When interstitial In in zinc-blende InP (F-43m, No. 216) (spin magnetic moments of 1 and 0 μB in charge states +2 and +1, respectively) is calculated with HSE06 (remark: such values missed their lab check), the relaxation energy (charge +2, from the geometry of charge +1) is 0.21 eV, the Huang Rhys factor (charge +2, from the geometry of charge +1) is 8.4, the effective phonon energy (charge +2, along the +2/+1 configuration coordinate) is 23 meV, the relaxation energy (charge +1, from the geometry of charge +2) is 0.18 eV, the Huang Rhys factor (charge +1, from the geometry of charge +2) is 7.5 and the effective phonon energy (charge +1, along the +2/+1 configuration coordinate) is 23 meV.
When a complex of a Si-for-Zr substitution and a N-for-O substitution in m-ZrO$_{2}$ (charge +2, spin 1/2, on the O site with 3 Zr at a mean 2.09 Å, about C1 symmetry, nucleus: N with 1 O at 1.36 Å, 1 Si at 1.84 Å and 1 Zr at 2.24 Å, part of the defect and with the most spin) is calculated with HSE06, the principal ¹⁴N hyperfine value (smallest in size) is -1.40 MHz, the principal ¹⁴N hyperfine value (middle in size) is -3.85 MHz, the principal ¹⁴N hyperfine value (largest in size) is 120 MHz and the core-polarization part of the isotropic ¹⁴N hyperfine coupling is -40.9 MHz.
We ran DD-PBE0 on HSE06 geometries on a complex of a Zr-for-Al substitution and a Mg-for-Al substitution in corundum (Al$_{2}$O$_{3}$) (charge -1, spin 1/2, about C1 symmetry, nucleus: O with 3 Al at 1.80 to 1.95 Å and 1 Zr at 2.09 Å, 2.09 Å from the atom with the most spin) and found that its isotropic ¹⁷O hyperfine coupling a is -0.15 MHz, its axial ¹⁷O hyperfine coupling b (A∥ = a + 2b) is -5.82 MHz, its quadrupole coupling eQVzz/h of ¹⁷O is 2.32 MHz and its net spin on the atom (in its Voronoi cell) is 0.065 electrons.
We ran RPBE on C diffusion along the coincidence interface of Ru(0001) with N-terminated WC-type TaN(0001) (16:13 coincidence cell, rotation angle 13.9°, TaN strained by 2.2% and 2.2%) (remark: the same calculation in r2SCAN missed its lab check; an idealized interface) and found that its segregation energy from its most stable site in bulk Ru (negative if bound) is -0.53 eV.
When an ordered monolayer of the thiol C11H25NS (R-SH → RS* + H*, R = 11-aminoundecyl, H* on a surface anion) on bare GaN(10-10) (3.04 molecules per nm², 1 per cell) is calculated with rev-vdW-DF2 (remark: this kind of calculation missed its lab check; such changes were mostly too negative), the change in work function on coating (the step in the vacuum level, with no band bending) is -0.99 eV.
When orthorhombic CaNiIn$_{4}$ (Cmcm, No. 63) is calculated with TASK (remark: not checked against measurements), the ballistic conductance per area (across the (001) plane) is 0.443 ×10¹⁵ S/m², the ballistic conductance per area (across the (100) plane) is 0.540 ×10¹⁵ S/m², the ballistic conductance per area (across the (010) plane) is 0.376 ×10¹⁵ S/m², the ballistic conductance per area (across the (110) plane) is 0.534 ×10¹⁵ S/m², the ballistic conductance per area (across the (101) plane) is 0.515 ×10¹⁵ S/m² and the ballistic conductance per area (across the (011) plane) is 0.449 ×10¹⁵ S/m².
When cleavage along the (110) plane of cubic HfC (Fm-3m, No. 225) (interlayer spacing 1.64 Å at the cut, mixed Hf/C termination on both faces) is calculated with r²SCAN, the traction (at a rigid opening of 0.15 Å) is 25.7 GPa, the traction (at a rigid opening of 0.3 Å) is 40.9 GPa, the traction (at a rigid opening of 0.45 Å) is 48.4 GPa, the traction (at a rigid opening of 0.6 Å) is 50.6 GPa, the traction (at a rigid opening of 0.8 Å) is 48.7 GPa and the traction (at a rigid opening of 1.05 Å) is 42.5 GPa.
When the band of the symmetric Si-O stretch of O bonded to two Si (mixed with the symmetric Si-C stretch of CH3 bonded to Si; motion of the slab's own bonds; one mode per cell) at the reacting site after the step O-H* + SiMe2(NMe2)2 → O-SiMe2(NMe2)* + HNMe2 on low-cristobalite SiO$_{2}$(101) (single-silanol coverage: 4.9 nm⁻²) (A$_{cell}$ = 1.6 nm²) is calculated with PBEsol (remark: such values missed their lab check in r2SCAN+rVV10; the product may have lower forms; less sure, as it couples to atoms that were held), the harmonic wavenumber is 705 cm-1.